First-principles data

calcium iridium arsenide Ca4Ir8As7 (P21/m, #11) | r2SCAN meta-GGA | ⟨q_Bader⟩(Ca): 1.44 e | ⟨q_Bader⟩(Ir): -0.66 e | ⟨q_Bader⟩(As): -0.07 e
intermetallic Co5Pt (Amm2, #38) | r2SCAN meta-GGA | ⟨q_Bader⟩(Co): 0.15 e | ⟨q_Bader⟩(Pt): -0.74 e
intermetallic CaNi4Ga6 (P-6m2, #187) | r2SCAN meta-GGA | ⟨q_Bader⟩(Ca): 1.39 e | ⟨q_Bader⟩(Ni): -0.57 e | ⟨q_Bader⟩(Ga): 0.15 e
BaSb2F8 (C2/m) | r2SCAN+rVV10 | ⟨q_Bader⟩(Ba): 1.78 e | ⟨q_Bader⟩(Sb): 2.24 e | ⟨q_Bader⟩(F): -0.78 e
intermetallic NbPt2Cu (I4/mmm, #139) | r2SCAN meta-GGA | ⟨q_Bader⟩(Nb): 1.58 e | ⟨q_Bader⟩(Pt): -0.84 e | ⟨q_Bader⟩(Cu): 0.09 e
SbOF3 (P42/mnm, #136) | r2SCAN+rVV10 | ⟨q_Bader⟩(Sb): 3.33 e | ⟨q_Bader⟩(O): -1.26 e | ⟨q_Bader⟩(F): -0.69 e
cesium potassium bismuth iodide CsK2BiI6 (R3, #146) | r2SCAN+rVV10 | ⟨q_Bader⟩(Cs): 0.83 e | ⟨q_Bader⟩(K): 0.83 e | ⟨q_Bader⟩(Bi): 1.24 e | ⟨q_Bader⟩(I): -0.62 e
LaMnAgGe2 (I-4m2) | r2SCAN meta-GGA | ⟨q_Bader⟩(La): 1.52 e | ⟨q_Bader⟩(Mn): 0.58 e | ⟨q_Bader⟩(Ag): -0.43 e | ⟨q_Bader⟩(Ge): -0.83 e